First-principles data

Q: What does HSEsol give for the (001) cotunnite-type manganous fluoride surface (3.4 Å thick) (remark: not the ground state; doubtful: it includes the strain energy of another functional's geometry)?
A: The surface energy is 0.11 J/m2.

Task: estimate the HSE06 hybrid DFT result for the (010) Nb3AsP2 surface (No. 43) (3.6 Å thick) (remark: doubtful: it includes the strain energy of another functional's geometry).
Answer: surface energy 2.15 J/m2

Q: What does r2SCAN+D3(BJ)-ATM give for the (100) BaScAu surface (No. 129) (9.6 Å thick)?
A: The surface energy is 0.85 J/m2.

Task: estimate the r2SCAN+rVV10 result for the (110) ScZrRu2 surface (No. 225) (9.0 Å thick) (remark: doubtful: it includes the strain energy of another functional's geometry).
Answer: surface energy 2.60 J/m2

Q: What does DFT-LDA give for the (100) face of CrP (chromium(III) phosphide) (No. 109) (9.0 Å thick) (remark: doubtful: it includes the strain energy of another functional's geometry)?
A: The surface energy is 3.03 J/m2.

Q: What does r2SCAN meta-GGA give for the (11-20) Sr2RhZn surface (No. 160) (6.5 Å thick)?
A: The surface energy is 0.72 J/m2.

Q: What does HSE06 hybrid DFT give for the (100) Ca2LaAu2 surface (No. 127) (11.8 Å thick) (remark: doubtful: it includes the strain energy of another functional's geometry)?
A: The surface energy is 0.81 J/m2.

Q: What does DFT (PBEsol) give for the (100) surface of TiNi5Cu2 (I4/mmm) (7.2 Å film)?
A: The surface energy is 2.45 J/m2.

Q: What does vdW-DF-cx give for the (100) Ti4Fe surface (No. 87) (10.6 Å thick) (remark: doubtful: it includes the strain energy of another functional's geometry)?
A: The surface energy is 2.53 J/m2.

Task: estimate the HISS result for the (010) Pb7S5Se2 surface (No. 2) (8.5 Å thick) (remark: doubtful: it includes the strain energy of another functional's geometry).
Answer: surface energy 0.38 J/m2

Q: What does HSEsol give for the (100) surface of MgZnSe2 (Pmn21) (4.1 Å film) (remark: doubtful: it includes the strain energy of another functional's geometry)?
A: The surface energy is 0.39 J/m2.

Task: estimate the PET-OMAD-S (machine-learned potential) result for the (11-20) surface of Pb2O3 (R-3) (11.5 Å film).
Answer: surface energy 0.60 J/m2